First-principles data

| Crystal | Symmetry | Case | Method | Calculated energy gap [eV] |
|---|---|---|---|---|
| NiCu5(010) | #38 | 7.5 Å film | PBEsol | 0.0 |
| SrSeO4(001) | #88 | 9.1 Å film | GW (G0W0 from r2SCAN) | 7.7 |
| PbSnSSe | Cm | (010) surface, 10.6 Å film | PBEsol | 0.8 |
| Mn3Co(110) | #225 | 7.9 Å film | HSE06 | 0.0 |
| Ti12Mo2FeNi | #65 | - | r2SCAN | 0.0 |
| Cs2HfCl4Br2(100) | #12 | 12.7 Å film | r2SCAN | 4.2 |
| ordered Li3As0.5P0.5 | #38 | - | B1WC | 1.3 |
| Zr2NbIn(110) | #123 | 12.4 Å film | HSE06 | 0.0 |
| NiCu5Al6(010) | #65 | 6.2 Å film | HSE12s | 0.0 |
| ZrTi2Mn(110) | #123 | 6.4 Å film | HSEsol | 0.0 |
| Sr6ZrO8 | #225 | - | evGW0@PBEsol | 5.6 |
| Sc2SiSe(010) | #63 | 10.4 Å film | HSE06 | 0.0 |